Computed values

GdTi3Te6 [R-3] by DFT-r2SCAN -> formation energy -1.01 eV atom⁻¹
BiNiO(AsO4) [P-1] by r2SCAN+U -> formation energy -1.47 eV atom⁻¹